transition-state theory on rev-vdW-DF2//r2SCAN+rVV10 run on clean W(110), reaction C6H6N* + H2O → aniline + OH* at a full inhibitor layer of aniline (bound by aniline → C6H6N* + ½ H2; 2.0 per nm²), cell footprint 1.48 nm², gas pressure set to 10 Pa (remark: r2SCAN+rVV10 missed its lab check on layers' densities and losses; a higher saddle may lie on the way; the saddle covers only part of the step; the top comes before the co-reactant splits) finished: log10 of the rate constant of the reverse reaction in s⁻¹ at 250 °C = 7.8, base-10 logarithm of the reactive sticking coefficient, 250 °C = -12.4
RPBE//r2SCAN+rVV10 run on amorphous AlF3, reaction Al(NMe2)* + F* + HNMe2(g) → Al(NMe2)2* + HF(g) at a top Al atom (originally bonded to 5 F), 1.39 nm² surface cell (remark: not checked against measurements; one site of one small amorphous model) finished: ligand uptake energy (negative = exothermic) = 1.44 eV
DFT-r2SCAN run on rock-salt YAs, r2SCAN-relaxed structure finished: G/A (ballistic) across (001) = 0.0714 ×10¹⁵ S/m², G/A (ballistic) across (110) = 0.0729 ×10¹⁵ S/m², G/A (ballistic) across (111) = 0.0742 ×10¹⁵ S/m²
HSE06 on r2SCAN geometries run on amorphous InGaZnO4 (cooled at 270 K/ps), Ga atom (bonded to 4 O at 1.82 to 1.94 Å), defect-free, quenched sample 2 (remark: such values missed their lab check; a learned potential made the glass) finished: gallium-71 quadrupolar coupling C_Q = 21.4 MHz
DFT (LDA) run on tetragonal (P42/nmc) HfO2 with uncompensated vacancies on 3.12% of the O sites, stress-free, Hf32O62 cell (remark: not checked against measurements) finished: shortest pseudocubic lattice parameter = 4.996 Å, intermediate axis length of the pseudocubic unit cell = 4.996 Å, longest cell edge in the pseudocubic setting = 5.096 Å
r2SCAN on r2SCAN+rVV10 geometries run on porous organosilica glass (SiCOH) with Me/Si = 2/3 (simulation cell: Si27C18O45H54), reaction Si-CH3 + H2 → Si-H + CH4 of one molecule with one Si-CH3 bond, one representative site, d(Si–C) = 1.83 Å, attacked Si bound to 3 O + 1 C, leaving C to 3 H + 1 Si, ∠Si–C–X = 110°, 110°, 112° (remark: the same calculation in r2SCAN+rVV10 missed its lab check on reaction energies; the glass is a bond-switching model) finished: ΔE_rxn (vs. free molecule + empty glass, by-product removed to the gas phase, negative = favourable) = -0.14 eV
HSE06 on r2SCAN geometries run on amorphous mixed oxide of indium, gallium and zinc in the atomic proportions 4:1:1, In atom (bonded to 5 O at 2.00 to 2.51 Å), pristine structure from quench run 3 (remark: such values missed their lab check, which had only other elements; a learned potential made the glass) finished: quadrupole coupling constant C_Q of ¹¹⁵In = -402 MHz
r2SCAN-D4//ωB97X-D3(BJ) run on the gas-phase ligand exchange SiH2I2 + SiH3N(CH3)2 → SiHI2N(CH3)2 + SiH4 (remark: not checked against measurements; part of the path wasn't followed, so the barrier may be higher) finished: 298 K activation enthalpy for the singlet channel measured from the separated-reactant asymptote = 65.7 kJ mol⁻¹